Calculated properties

Crystal, Space group, System, Method, Remark, Smallest-magnitude principal value of the ²⁹Si hyperfine tensor [MHz], ²⁹Si A-tensor principal component of second-largest magnitude [MHz], Largest-magnitude principal value of the ²⁹Si hyperfine tensor [MHz]
diamond cubic elemental silicon, Fd-3m, "S(Si), charge +1, spin 1/2, about Td symmetry, nucleus: Si with 4 Si at 2.34 to 2.37 Å, 2.34 Å from the atom with the most spin, mean of 12 alike", HSE06 hybrid DFT, the isotropic part lacks core polarization, 5.32, 5.37, 5.83
3C-carborundum, -, "Si(C), 3C polytype, charge +1, spin 1/2, about Cs symmetry, nucleus: Si with 3 C at 1.87 to 1.88 Å and 1 Si at 2.16 Å, 2.16 Å from the atom with the most spin", HSE06 hybrid DFT, the isotropic part lacks core polarization, 6.98, 10.3, 10.8
alpha-quartz silicon(IV) oxide, P3221, "Hg(Si), charge -1, spin 1/2, about C2 symmetry, nucleus: Si with 4 O at 1.59 to 1.63 Å, 3.21 Å from the atom with the most spin, mean of 2 alike", HSE06 hybrid DFT, the isotropic part lacks core polarization, 5.55, 7.57, 7.87
β-trisilicon tetranitride, -, "Ge(Si)–P(Si) pair, charge 0, spin 1/2, about C1 symmetry, nucleus: Si with 4 N at 1.74 Å, 4.52 Å from the atom with the most spin", HSE06 hybrid DFT, this charge is never the stable one; the isotropic part lacks core polarization, -15.5, -15.5, -18.3